Simulation summary

| crystal | case | functional | remark | E_a from the adsorbed reactant [eV] |
|---|---|---|---|---|
| reaction AlH3(N(CH3)3)* → AlH2(N(CH3)3)* + H* on Mo(110) precovered with 2.9 (CH3)3CN per nm² | cell cross-section 1.75 nm^2 | rev-vdW-DF2 | this method missed its lab check on clean surfaces' barriers; it may split as it lands | 0.19 |